First-principles data

orthorhombic NiInLi2F8 in Cmmm, #65, at 9 gigapascals; HSE12; calculated band gap: 4.1 eV
orthorhombic GaIn7P2As6 in Pmm2, #25; DFT-r2SCAN; calculated lowest direct band-gap energy E_dir: 0.302 eV
trigonal AlRuCo7Ta3 in P3m1, #156; DFT-PBEsol; magnetic moment: 0.2 μB per atom
triclinic Pb4H6Cl10Si4 in P-1, #2; DFT (LDA); calculated band gap: 2.5 eV
orthorhombic Al2ZnCo in Cmcm, #63; HSE03; calculated band gap: 0.0 eV
hexagonal AlTaHf in P63/mmc, #194; MACE-MPA-0 (machine-learned potential); atomic volume: 18 Å^3/atom
CaMgSn2Al in I-4m2; MACE-MPA-0 (machine-learned potential); bulk modulus B_0: 38 GPa
Mn4Pt2CuAg in C222, +2% biaxial strain in the (001) plane; DFT-PBEsol; atomic volume: 14 Å^3/atom
tetragonal CoVBaP2 in I-4m2, #119, at 1.5 gigapascals; WC; magnetic moment: 0.1 μB per atom
monoclinic Rb4ZnCdGeSn in Cm, #8, Cm chemical order, 100% hetero-pairs; DFT-PBEsol; atomic volume: 37 Å^3/atom
triclinic C6H8Tl2O4 in P-1, #2; TM (remark: doubtful); directional harmonic mean hole mass ⟨1/m_h*⟩⁻¹: 2.119 m_0
monoclinic Pt3CoGeSi3 in Pm, #6, biaxial ε_∥ = -0.8%, (010) plane; DFT-PBEsol; atomic volume: 14 Å^3/atom
rhombohedral GeSi8C in R3m, #160; MS-PBEl; electronic density of states near the Fermi level (within about 0.2 eV): 0.029 states/eV per atom
tetragonal BiU2N2 in I4/mmm, #139; DFT-HSE06; electronic density of states near the Fermi level (within about 0.2 eV): 0.476 states/eV per atom; electron spin polarization in an energy window around E_F: 53.89 %; largest local spin magnetic moment μ_spin: 1.404 Bohr magnetons
trigonal WBaPO6 in P312, #149; N12; C33: 133.5 GPa; C44: 34.34 GPa; Poisson's ratio (Voigt–Reuss–Hill average): 0.319; longitudinal wave speed c_L in a polycrystal: 5.448 km s⁻¹; transverse acoustic velocity v_T in polycrystalline form: 2.810 km s⁻¹; Θ_D (elastic): 393.3 K
In2PSb in P3m1; DFT-PBEsol; softest optical mode frequency at q = 0 (negative if unstable): 19.47 cm^-1
monoclinic SiSeS in Pm, #6; DFT (LDA); calculated lowest direct band-gap energy E_dir: 2.541 eV
Pb3Zn2CdS3Se3 in Cm; DFT-HSE06; calculated lowest direct band-gap energy E_dir: 2.078 eV
TeO2F2 in P4/mmm; r²SCAN+D3(BJ); atomic volume: 18 Å^3/atom
trigonal Gd2CN2O2 in P-3m1, #164, biaxial ε_∥ = -0.75%, (0001) plane; DFT-HSE06; largest local spin magnetic moment μ_spin: 6.920 Bohr magnetons
rhombohedral RbSbTe2 in R3m, #160; DFT-PBEsol; directional harmonic mean hole mass ⟨1/m_h*⟩⁻¹: 0.985 m_0; shear modulus (VRH average): 14.94 GPa; Young's modulus (Voigt–Reuss–Hill average): 38.10 GPa; C11: 46.32 GPa; C12: 18.28 GPa
orthorhombic Ga3Ni10Nd in Fmm2, #42; DFT-PBE; heat of formation: -0.3 eV atom⁻¹
rhombohedral NbAg3SeTe3 in R3m, #160; DFT-r2SCAN; Θ_D (elastic): 146.9 K
Nb3WMo4 in P4/mmm; MACE-MPA-0 (machine-learned potential); heat of formation: -0.1 eV atom⁻¹